AgAu(CN)4 in P2/c / r2SCAN / C–N nearest-neighbor distance 1.15 angstrom / Au–C nearest-neighbor distance 1.99 angstrom / Ag–N nearest-neighbor distance 2.19 angstrom